Computed values

| Formula | Space group | System | Functional | Remark | Result | measured |
|---|---|---|---|---|---|---|
| rock-salt YbP | - | neutral Vac_P center, 32-atom cell, P-rich growth conditions | DFT (r2SCAN) | doubtful | defect formation energy 1.68 eV | - |
| tetragonal TiAuAl | I4mm | (110) surface, 6.2 Å slab | hybrid DFT (HSE06) | - | calculated energy gap 0.00 eV | - |
| wurtz-stannite Cu₂ZnSiS₄ | - | Cr_Zn center, sublattice concentration 1/4 | DFT (PBEsol) | - | net μ_spin per cell 4 μ_B; largest local spin magnetic moment μ_spin 3.257 μ_B | - |
| tetragonal V₄GaSi | P4/mmm | - | DFT (r2SCAN) | - | atomic volume 13.3 Å^3/atom | - |
| B1 CdS | - | Fe_Cd center, sublattice concentration 1/27 | hybrid DFT (HSE06) | doubtful: a hybrid seldom loses a moment, so this one has probably kept a false state from its start | calculated E_gap (HOMO-LUMO) 1.924 eV | - |
| tetragonal IrWO₄ | I4₁md | - | DFT (r2SCAN) | - | ρ_calc 10.88 g/cm³; average nearest-neighbour interatomic distance 1.962 Å; lattice constant a 6.519 Å; unit cell dimension c 6.319 Å; mean separation ⟨d⟩ between iridium and its 6 closest neighbors 2.048 Å; mean separation ⟨d⟩ between tungsten and its 6 closest neighbors 1.979 Å | - |
| monoclinic Sr₃Au₂Sn₂ | C2/m | - | DFT (r2SCAN) | - | lattice constant a 11.92 Å; unit-cell parameter b 4.753 Å; unit cell dimension c 8.081 Å | - |
| tetragonal KNaGdTaO₅ | P4/nmm | (100) surface, 8.5 Å slab | DFT (PBEsol) | - | surface formation energy 0.73 J m⁻² | - |
| orthorhombic SrGaBi | Pnma | (110) surface, 8.4 Å slab | PBEsol+D3(BJ) | doubtful: it includes the strain energy of another functional's geometry | surface formation energy 0.79 J m⁻² | - |
| trigonal BeZnTe₂ | P3m1 | - | DFT (PBEsol) | - | formation energy from the elements -0.34 eV atom⁻¹ | - |
| tetragonal Mg₂LaPt₂ | I4/mmm | (100) surface, 8.1 Å slab | DFT (r2SCAN) | doubtful | density of electronic states g(E) within roughly 0.2 eV on either side of the Fermi level 0.443 states/eV per atom | - |
| HfZr3Ti4N4 | Pm | - | DFT (r2SCAN) | - | density of electronic states g(E) within roughly 0.4 eV on either side of the Fermi level 0.477 states/eV per atom | - |
| orthorhombic CoNi₃Al₃ | Imm2 | (110) surface, 10.5 Å slab | BLYP | - | workfunction 4.00 eV | - |
| tetragonal Sr₂MnAsO₆ | I4/m | Br_O center (site 1 of 2), sublattice concentration 1/24 | DFT (r2SCAN) | - | net μ_spin per cell 17 μ_B; largest local spin magnetic moment μ_spin 3.695 μ_B | - |
| tetragonal Sc₄Ru₃Si | P4/mmm | (110) surface, 4.6 Å slab | DFT (PBEsol) | - | workfunction 4.27 eV | - |
| monoclinic Ag₂GeTe₃ | Cc | (010) surface, 13.3 Å slab | mBEEF | doubtful: it includes the strain energy of another functional's geometry | surface formation energy 0.27 J m⁻² | - |
| orthorhombic Ti₆WAl₅ | Cmmm | (010) surface, 6.2 Å slab | DFT (r2SCAN) | - | calculated energy gap 0.00 eV | - |
| tetragonal PtAg₈ | I4/mmm | - | HSE12s | - | density of electronic states g(E) within roughly 0.4 eV on either side of the Fermi level 0.185 states/eV per atom | - |
| monoclinic Rh₂AsBi | P2₁/c | neutral Vac_Bi center, 32-atom cell, μi = μi(pure element) | BEEF-vdW | doubtful: it includes the strain energy of another functional's geometry | defect formation energy 1.60 eV | - |
| tetragonal V₂Au₃ | P4/nmm | - | DFT (PBEsol) | doubtful | formation energy from the elements -0.01 eV atom⁻¹ | - |
| Sc2Zr6SO | Fm-3m | - | LDA (VWN) | doubtful: it includes the strain energy of another functional's geometry | formation energy referenced to the Pm-3m phases of ScZr₃O and ScZr₃S -50.91 meV atom⁻¹ | - |
| tetragonal PtPd₉Sn₂ | P4/mmm | Bi_Sn center, sublattice concentration 1/4 | r2SCAN+SOC | - | density of electronic states g(E) within roughly 0.4 eV on either side of the Fermi level 0.825 states/eV per atom | - |
| La5P4S | C2/m | B substituting for P (site 1 of 2), 1 in 12 | DFT (r2SCAN) | - | lattice constant a 7.372 Å; unit-cell parameter b 21.30 Å; unit cell dimension c 4.261 Å; mean distance between the dopant and its 6 nearest neighbours 2.923 Å; relative variation of the volume per atom -0.614 % | - |
| rhombohedral Sr₂Ir₃Rh | R-3m | neutral Vac_Ir center, 24-atom cell, μi = μi(pure element) | vdW-DF3-opt1 | doubtful: it includes the strain energy of another functional's geometry | defect formation energy 1.39 eV | - |
| Ti2NiZn5 | I4/mmm | (100) surface, 7.7 Å film | DFT (PBEsol) | - | workfunction 4.10 eV | - |
| double perovskite MgLa₂GeO₆ | - | - | r2SCAN+rVV10 | - | calculated largest Eg near the Fermi energy 4.854 eV; calculated E_gap (HOMO-LUMO) 4.854 eV | - |
| tetragonal TaRuPd₂ | P4/mmm | Hf_Ta center, sublattice concentration 1/8 | optB88-vdW | - | density of electronic states g(E) within roughly 0.4 eV on either side of the Fermi level 0.704 states/eV per atom | - |
| Ga7P2Sb5 | Cm | neutral Sb-on-P antisite (site 1 of 2), 42-atom cell | DFT (r2SCAN) | - | mean radial shift ⟨Δr⟩ of the defect's first neighbours (negative if inward) 0.199 Å; maximum host-atom displacement Δr_max 0.222 Å | - |
| Y₃AlSe₂ | - | (001)-oriented slab, approximately 13 Å thick, indexed in the ordered unit cell, with Lu on the outermost Y sites | DFT (LDA) | - | density of electronic states g(E) within roughly 0.2 eV on either side of the Fermi level 0.263 states/eV per atom | - |
| 1T-PtS₂ | - | - | r2SCAN+rVV10 | doubtful: the k-mesh, or the interpolation on it, may be too coarse | unit cell dimension c 5.206 Å | a = 3.543, c = 5.039 Å (Cd(OH)2 type, 293 K, X-ray powder diffraction) |
| Pd₃Te₂ | - | (010)-oriented slab, around 11 angstroms thick, outermost tellurium swapped out for sulfur | HSE03 | doubtful | density of electronic states g(E) within roughly 0.2 eV on either side of the Fermi level 0.401 states/eV per atom | - |
| Cs2Cu2Cd2Se3S | Cm | - | DFT (LDA) | - | atomic volume 26.8 Å^3/atom | - |